{"formula": "Ba₂ZnS₃", "sg": "Pnma", "case": "+0.8% (001) biaxial strain", "xc": "GGA-PBEsol", "mh* (harmonic average over directions) [m0]": 0.679, "energy relative to the unstrained structure [meV atom⁻¹]": 0.846, "average in-plane stress (σxx + σyy)/2 (tensile > 0) [GPa]": 0.651}
{"formula": "LiAg₂SbCl₆", "sg": "R3", "xc": "r²SCAN", "remark": "doubtful", "mh* (harmonic average over directions) [m0]": 2.232}
{"formula": "SrPbCl₆", "sg": "R3̄m", "xc": "HSE06+D3", "remark": "doubtful", "mh* (harmonic average over directions) [m0]": 0.840}
{"formula": "C₅N₄", "sg": "R3c", "case": "+3% biaxial strain in (112̄0), no Poisson relaxation", "xc": "PBEsol+D3(BJ)", "remark": "doubtful", "mh* (harmonic average over directions) [m0]": 3.559}